{"formula": "pristine (-111) facet of m-HfO2", "case": "surface O atom (bonded to 2 Hf, and to Si of the adsorbate; 0.1 Å above the adsorbate-free surface's top heavy atom) beside reacted SiMe2Cl2 (split into C2H6ClSi (on Hf and O) and Cl (on Hf)), 0.76 nm⁻² coverage", "xc": "r2SCAN+rVV10", "remark": "other products may be lower", "length of the shortest oxygen–hafnium bond [Å]": 2.14, "longest O–Hf bond [Å]": 2.23, "O(surface)-Si(adsorbate) bond distance [Å]": 1.63}